{"formula": "Ge4Hf2Ti3", "sg": "P2_1/c, no. 14", "xc": "r²SCAN", "formation energy [eV per atom]": -0.82}
{"formula": "hafnium titanate (HfTiO4)", "sg": "P2/c, no. 13", "case": "spin-unpolarized", "xc": "r²SCAN", "volume [Å³ per atom]": 11.1}
{"formula": "double perovskite CaO6Sr2U", "xc": "HSE", "calculated least direct gap [eV]": 4.17}
{"formula": "TaNb2Be2", "sg": "P4/mbm", "xc": "r²SCAN", "formation energy [eV per atom]": -0.17}
{"formula": "Hf3TiC4", "sg": "R-3m", "case": "(01-18) surface", "xc": "r²SCAN", "adsorption energy of whole CH4 in r2SCAN [eV]": -0.12}
{"formula": "Li5S4Y", "sg": "P2/m, no. 10", "case": "(001) surface plane", "xc": "r²SCAN", "surface energy [J/m²]": 0.38}
{"formula": "CaPtCd2", "sg": "Cmcm", "case": "(001) surface", "xc": "r²SCAN", "surface energy [J/m²]": 0.89}
{"formula": "Rb2TiP2", "sg": "Ibam", "xc": "r2SCAN, averaged at 300 K, over all directions", "mean hole mass [mₑ]": 0.47}
{"formula": "calcium magnesium nitride (CaMg2N2)", "sg": "P-3m1, no. 164", "xc": "r2SCAN+rVV10", "density [g/cm³]": 2.99, "energy above competing phases [meV/atom]": -56, "cohesive energy [eV/atom]": 4.12}
{"formula": "AlAs8In7", "sg": "F-43m, no. 216", "xc": "DD-r2SCANH with spin-orbit coupling", "calculated band gap [eV]": 0.66}
{"formula": "GeSi3Ti4", "sg": "P2_1/m, no. 11", "case": "dilute Ag dopant", "xc": "r²SCAN", "heat of solution of Ag on Ge's site [eV]": 2.14, "heat of solution of Ag on Ge's site at saturation [eV]": 2.14, "change of volume by one atom of Ag on Ge's site [Å³]": 5.8}
{"formula": "Ti2PtN", "sg": "Cmcm", "case": "neutral N vacancy", "xc": "r²SCAN", "change of the net moment by a vacancy [μB]": 0.00}
{"formula": "NaO7V3", "sg": "C2, no. 5", "xc": "r²SCAN", "magnetic moment [μB per atom]": 0.18}
{"formula": "Nowotny–Juza lithium zinc phosphide", "xc": "an optimally tuned hybrid (PBE-based, with a spin-orbit correction)", "calculated excess of the least direct gap over the band gap, by the optimally tuned hybrid [eV]": 0.64}
{"formula": "GaMoO2", "sg": "P2/c, no. 13", "case": "(100) surface plane", "xc": "r²SCAN", "adsorption energy of H2O by r2SCAN [eV]": -0.18, "adsorption energy of NH3 by r2SCAN [eV]": -0.46, "adsorption energy of H2O less that of NH3 by r2SCAN [eV]": 0.275}
{"formula": "Mn3O6W", "sg": "R-3, no. 148", "case": "(11-20) surface plane", "xc": "r2SCAN+U", "remark": "with the H2O split", "adsorption energy of H2O on a metal or metalloid ion [eV]": -1.74, "adsorption energy of CO on a metal or metalloid ion less that of H2O [eV]": 1.19}
{"formula": "Cd2Sn2BiP3", "sg": "C2", "xc": "r2SCAN+rVV10", "bulk modulus [GPa]": 56}
{"formula": "Co3Fe4", "sg": "R-3m, no. 166", "case": "(10-17) surface plane", "xc": "r²SCAN", "surface energy [J/m²]": 2.61}
{"formula": "AgGaSTe", "sg": "Cc, no. 9", "case": "vanadium replacing Ga", "xc": "r2SCAN+rVV10, against HSE06's band edges", "defect's donor level, below the conduction-band bottom [eV]": 1.40, "defect's acceptor level, above the valence-band top [eV]": 1.41, "defect's deepest level, from the nearer band edge [eV]": 0.23, "peak of the defect's emission [eV]": 1.27, "defect's classical barrier to capture [eV]": 3.20}
{"formula": "L12 LaPd3", "sg": "Pm-3m, no. 221", "case": "(211) surface plane", "xc": "r²SCAN", "work function [eV]": 3.44}
{"formula": "Ge7OsTe16", "sg": "I-4, no. 82", "xc": "r2SCAN+rVV10", "formation energy [eV per atom]": 0.04}
{"formula": "BaSr4O5", "sg": "C2/m", "xc": "HSE", "calculated band gap [eV]": 4.39}
{"formula": "BiLiTe2", "sg": "R-3m, no. 166", "xc": "r2SCAN+rVV10", "formation energy [eV per atom]": -0.60}
{"formula": "Ba2LaNbO6", "sg": "C2/m, no. 12", "xc": "HSE", "calculated band gap [eV]": 4.58}